First-principles data

| Formula | Case | Functional | Remark | Result |
|---|---|---|---|---|
| clean Ru(0001) surface | reaction HfCp(NMe2)3 → C11H22HfN3* + H* (by C-H scission; HfCp(NMe2)3 = (cyclopentadienyl)tris(dimethylamido)hafnium) at a full inhibitor layer of benzotriazole (bound by benzotriazole → C6H5N3*; 1.9 per nm²), less one molecule per cell,, A = 1.57 nm², P = 10 Pa | transition-state theory on optB88-vdW//r2SCAN+rVV10 | not checked against measurements; a spectator ligand has slipped on or left its metal; with estimated vibrations | Arrhenius activation energy of the reaction from the adsorbed state (250 °C) 0.52 eV; log10 of the rate constant of the reaction from the adsorbed state in s⁻¹ (250 °C) 8.1; log10 of the reverse rate constant in s⁻¹ (250 °C) 6.8; log10 of the reaction probability per collision (250 °C) -2.2 |
| GaCl(PH3) → Ga(PH3) + Cl (gas phase) | - | ωB97M-V//ωB97X-D3(BJ) | not checked against measurements | bond dissociation energy at 0 K 4.73 eV |